First-principles data

Y6RhSe5 (C2/m) by r²SCAN -> calculated energy gap 0.00 eV
U2Ta6O19 (Cmcm) by HSE -> calculated energy gap 2.37 eV
FrRbSb3 (Fmmm) by r2SCAN+rVV10 -> calculated energy gap 0.23 eV
C14H15N3O3 (P-1) by r2SCAN+rVV10 -> calculated energy gap 2.38 eV